Crystal, System, Functional, Remark, Result
amorphous Si3N4 surface with 4.3 NH2 nm⁻² and 4.3 NH nm⁻², "reaction N-H* + MoO2Br2 → N-MoOBr2(OH)*, 1.16 nm² cell", optB88-vdW//r2SCAN+rVV10, not checked against measurements; its edge-sharing tetrahedra may be unusually reactive; one patch of a glass that a learned potential made; the product is barely a minimum; the slab has a lower form, reaction energy from the separated reactants to the adsorbed products -0.76 eV
hydroxylated m-ZrO2(-111) surface (4.5 bridging OH/nm²), "reaction C2H3O2* + H2 → AcOH + H* at a full inhibitor layer of acetic acid (bound by AcOH + OH* → C2H3O2* + H2O; 4.5 per nm²), 1.33 nm² cell", optB88-vdW//r2SCAN+rVV10, r2SCAN+rVV10 missed its lab check on layers' densities and losses, reaction energy from the separated reactants to the adsorbed products 0.96 eV; reaction energy between isolated reactants and isolated products 2.34 eV; energy required to desorb the gaseous product 1.37 eV
dissociation of adsorbed CH3CH into adsorbed CH2CH and H on Mo(111), -, rev-vdW-DF2, not checked against measurements, ΔE_rxn (species adsorbed separately) -0.43 eV
reaction Ru(cod)(CO)3* + O* → Ru(CO)3* + cyclo[CH(O)CH2CH2CHCHCH2CH2CH]* on Ru(0001), "cod: 1,5-cyclooctadiene", r2SCAN+rVV10//rev-vdW-DF2, this method puts whole depositions too far uphill; a ligand is bound by another atom than usual, ΔE_rxn (species adsorbed separately) 0.67 eV
reaction between adsorbed Al(CH3CH(CH2)CH3)3Cl and adsorbed RuCl3 that yields adsorbed Al(CH3CH(CH2)CH3)2Cl and adsorbed Ru(CH3CH(CH2)CH3)Cl3 on the Al-terminated (100) surface of RuAl, -, rev-vdW-DF2, this method puts whole depositions too far uphill; a bond is so stretched that an adsorbate may be little more than its pieces, ΔE_rxn (species adsorbed separately) -0.80 eV
amorphous SiO2, "reaction Si-O + CH3OH → Si-OCH3 + H-O of one molecule with one Si-O bond, at one 1.61 Å bond picked as typical, with the attacked Si bonded to 4 O, and the leaving O to 2 Si at an angle of 158° to the bond", rev-vdW-DF2 on r2SCAN+rVV10 geometries, the same calculation in r2SCAN+rVV10 missed its lab check on reaction energies; a learned potential made the glass, "net reaction energy E_rxn (reference: molecule in vacuum and empty glass matrix, negative values favorable) 0.49 eV"
"SiClCH3(a) → CH3(a) + SiCl(a), CoSi(100), Co/Si termination", -, r2SCAN+rVV10//rev-vdW-DF2, not checked against measurements; the slab's lower magnetic state isn't used, ΔE_rxn (species adsorbed separately) 0.37 eV
dissociation of adsorbed AlH2Cl into adsorbed AlHCl and H on Ir(111), -, r2SCAN+rVV10//rev-vdW-DF2, this method puts whole depositions too far uphill; a bond is so stretched that an adsorbate may be little more than its pieces, ΔE_rxn (species adsorbed separately) 0.09 eV
amorphous HfO2 surface bearing 6.7 OH groups per nm², "reaction O-H* + MoCl5 → O-MoCl4* + HCl at a full inhibitor layer of butylphosphonic acid (bound by BuPO3H2 + OH* → PC4H10O3* + H2O; 3.3 per nm²), 1.19 nm² cell", optB88-vdW//r2SCAN+rVV10, not checked against measurements; one patch of a glass that a learned potential made; the separated products may be too high, reaction energy between isolated reactants and isolated products -0.86 eV
reaction Mo((CH3)3CN)2* → Mo(CH3C(CH2)(CH3)N)((CH3)3CN)* + H* on Mo/N-terminated β-Mo2N(001), -, rev-vdW-DF2, this method puts whole depositions too far uphill; the program warned about an electronic state, ΔE_rxn (species adsorbed separately) 0.00 eV
amorphous TiO2 with 4.1 OH per nm², "reaction O-H* + Hf(NMe2)4 → O-Hf(NMe2)3* + HNMe2 (Hf(NMe2)4 = tetrakis(dimethylamido)hafnium) at a full inhibitor layer of acetic acid (bound by AcOH + OH* → C2H3O2* + H2O; 4.1 per nm²), less one molecule per cell,, 1.46 nm² cell", HSE06-D3(BJ)//r2SCAN+rVV10, not checked against measurements; one patch of a glass that a learned potential made, reaction energy from the separated reactants to the adsorbed products -2.58 eV; reaction energy between isolated reactants and isolated products -1.93 eV
"model of the native oxide film on cobalt, wurtzite CoO(0001) with bridging OH at a surface density of 5.7 nm⁻²", "reaction BuPO3H2 → O2P(OH)Bu* + H* (by O-H scission; BuPO3H2 = butylphosphonic acid), 1.40 nm² cell", r2SCAN+rVV10, not checked against measurements, reaction energy to the adsorbed products relative to the separated reactants (annealed surface) -2.90 eV